Calculated properties

Q: What does r2SCAN give for heavily doped InGaZnO4 (R3m) in which 3.1×10²¹ germanium atoms per cm³ replace 25% of the zinc atoms (layered Ga/Zn ordering, periodically repeated neutral impurities of Cs symmetry, r2SCAN lattice of the pure host crystal, spin-orbit coupling not included) (remark: not checked against measurements; the host is distorted throughout the cell; the valence band edge is ill-defined)?
A: The shift on doping of the fourth-lowest level into which the valence band edge splits is 0.921 eV and the spectral weight of the fourth-lowest level into which the valence band edge splits is 9 %.